Simulation summary

Q: What does r2SCAN with spin–orbit coupling give for ordered LaSe₁.₇₅S₀.₂₅ (P1, No. 1) (remark: The undoped crystal's own electrons and holes change the coefficient by 10 μV/K or more up to 10¹⁹ per cm³ at 600 K and up to 10¹⁹ at 900 K, and the second set's often at heavier doping and lower temperature too. Those values hang on the gap, and on giving electrons and holes the same relaxation time. r2SCAN usually makes a gap too narrow)?
A: The intrinsic conductivity per unit relaxation time (σ/τ) along the best-conducting principal axis at T = 300 K is 0.0063 ×10¹⁸ per Ω m s, the intrinsic conductivity per unit relaxation time (σ/τ) along the best-conducting principal axis at T = 600 K is 0.48 ×10¹⁸ per Ω m s, the intrinsic conductivity per unit relaxation time (σ/τ) along the best-conducting principal axis at T = 900 K is 2.5 ×10¹⁸ per Ω m s, the second-highest principal conductivity over scattering time at 300 K without doping is 0.0029 ×10¹⁸ per Ω m s, the second-highest principal conductivity over scattering time at 600 K without doping is 0.28 ×10¹⁸ per Ω m s and the second-highest principal conductivity over scattering time at 900 K without doping is 1.5 ×10¹⁸ per Ω m s.

Q: What does r2SCAN with spin–orbit coupling give for LuBiO₄ (C2/c, No. 15) (remark: The undoped crystal's own electrons and holes change the coefficient by 10 μV/K or more up to 10¹⁹ per cm³ at 900 K, and the second set's often at heavier doping and lower temperature too. Those values, of which some even have their sign reversed, hang on the gap, and on giving electrons and holes the same relaxation time. r2SCAN usually makes a gap too narrow. HSE06 gives these bands a gap of 2.07 eV)?
A: The intrinsic conductivity per unit relaxation time (σ/τ) along the best-conducting principal axis at T = 600 K is 0.00079 ×10¹⁸ per Ω m s, the intrinsic conductivity per unit relaxation time (σ/τ) along the best-conducting principal axis at T = 900 K is 0.036 ×10¹⁸ per Ω m s, the second-highest principal conductivity over scattering time at 600 K without doping is 0.00060 ×10¹⁸ per Ω m s, the second-highest principal conductivity over scattering time at 900 K without doping is 0.027 ×10¹⁸ per Ω m s, the undoped electrical conductivity normalised by relaxation time τ (third principal axis, 600 K) is 0.00057 ×10¹⁸ per Ω m s and the undoped electrical conductivity normalised by relaxation time τ (third principal axis, 900 K) is 0.026 ×10¹⁸ per Ω m s.